[r2SCAN] intermetallic Y3Ag2Zn (space group P4/mmm): formation enthalpy = -0.3 eV per atom
[r2SCAN] intermetallic BaPdZn2 (space group Cmcm): formation enthalpy = -0.5 eV per atom
[r2SCAN] yttrium rhodium phosphide Y2Rh12P7 (space group P-3): formation enthalpy = -1.0 eV per atom
[r²SCAN+rVV10] C10H14CdN8O2 (space group P-1): formation enthalpy = -0.1 eV per atom
[r²SCAN+rVV10] TlRb2GeBr5 (space group Cmc21): formation enthalpy = -1.3 eV per atom
[r2SCAN] cerium ruthenium tin hydride CeRuSnH2 (space group P63/mmc): formation enthalpy = -0.5 eV per atom
[r2SCAN] strontium thulium rhenium oxide Sr2TmReO6 (space group Fm-3m): formation enthalpy = -2.9 eV per atom
[r2SCAN] intermetallic Sr3Ag2Al7 (space group R-3m): formation enthalpy = -0.3 eV per atom
[r2SCAN] LaMg3In2 (space group Immm): formation enthalpy = -0.3 eV per atom
[r²SCAN+rVV10] C16H16ClMnN2O3 (space group P21): formation enthalpy = -0.3 eV per atom
[r2SCAN] rubidium thallium zinc fluoride RbTl2Zn2F7 (space group I4/mmm): formation enthalpy = -2.5 eV per atom
[r2SCAN] magnesium palladium antimonide Mg2Pd5Sb (space group Pbam): formation enthalpy = -0.6 eV per atom